Computed values

- beta-Si3N4 (P6_3/m), P_Si, q = -3, P displaced from the lattice site on relaxation, similar to a vacancy–interstitial complex: DFT-HSE06 shortest P–N distance among the neighbors of P and of its initial site 1.77 Å, stretching constant k(P–N) for the nearest N among atoms neighboring P or its starting site 11.9 eV/Å², 2nd shortest P–N distance, counting neighbors of P and of its unrelaxed position 1.78 Å, longitudinal force constant between P and the 2nd nearest of the N atoms neighboring it or its starting site 14.4 eV/Å², shortest P–Si distance among the neighbors of P and of its initial site 2.23 Å, stretching constant k(P–Si) for the nearest Si among atoms neighboring P or its starting site 7.9 eV/Å²